Calculated properties

Cr3Mn4 (I4/mmm), (101) surface, 8.2 Å film / HSE / work function 3.94 eV
rhombohedral RhMn$_3$Te$_8$ (R$\bar{3}$m, no. 166), atomically thin sheet, 1 layer / LDA / theoretical band gap 0.00 eV
monoclinic RbCrI$_3$ (C2/m, no. 12) / HSE12 / largest spin moment on one atom 3.859 μB
orthorhombic disodium peroxide(110) surface (Cmce, no. 64), 6.4 Å film / PBEsol+D3 / electron affinity 0.79 eV
tetragonal Pb$_8$S$_2$TeSe$_5$ (I4/mmm, no. 139) / r²SCAN / energy of formation -0.63 eV/atom
TlSe-type In$_{0.5}$Ga$_{0.5}$Te(100) surface (I4/mcm, no. 140), 8.3 Å film / HISS / theoretical smallest direct gap 1.096 eV
orthorhombic Gd$_2$B$_3$C$_2$(100) surface (Cmmm, no. 65), 8.5 Å film / HSE / density of states within about 0.2 eV of the Fermi level 0.236 states/eV per atom / spin polarisation near the Fermi level -1.73 % / largest spin moment on one atom 7.114 μB
PbSnSe2 (Cmmm), (100) surface, 10.6 Å film / HSE (remark: doubtful) / work function 4.25 eV
tetragonal HfNi$_4$P$_2$(001) surface (P4$_2$/mnm, no. 136), 7.1 Å film / r2SCAN+rVV10 / theoretical band gap 0.00 eV
monoclinic Cd$_6$Te$_4$SSe (Cm, no. 8) / r²SCAN / energy of formation -0.61 eV/atom
SnPtO4 (Cmmm) / HSE / theoretical band gap 1.49 eV
α-trizinc divanadate, Te$_{Zn}$ (site 1 of 2), 1 in 6 / HSE (remark: doubtful: it includes the strain energy of another functional's geometry) / substitution energy 4.08 eV
monoclinic PdAu (C2/m, no. 12), neutral H$_{i}$, 36-atom cell, Au-rich / r²SCAN / defect formation energy -0.10 eV
tetragonal Cs$_3$CoCl$_5$ (I4/mcm, no. 140) / PBEsol+DMFT / largest lasting moment of a d shell in the paramagnet 2.881 μB / largest instantaneous moment of a d shell 2.902 μB
Ir3RhSi4 (Pm), neutral Ir interstitial, 32-atom cell, from the pure elements / r2SCAN+SOC (remark: doubtful: it includes the strain energy of another functional's geometry) / defect formation energy 3.14 eV
tetragonal Hf$_4$CN (I4$_1$md, no. 109), P$_{N}$, 1 in 6 / GGA-PBEsol / substitution energy 2.42 eV